Simulation summary

r2SCAN meta-GGA predicts that K2Mg(CO3)2 (R-3m) has a pressure coefficient of the highest zone-center phonon frequency of 6.97 cm⁻¹ per GPa, a Grüneisen constant of the highest-wavenumber vibration at the Brillouin zone centre of 0.27, a pressure derivative of the highest Raman-active phonon frequency of 6.05 cm⁻¹ per GPa, a γ_min for Γ-point modes with ω > 50 cm⁻¹ of -0.05, a bulk modulus under hydrostatic pressure of 55 GPa and a highest zone-centre vibrational wavenumber excluding the longitudinal-optical (LO) shift of 1444 cm-1.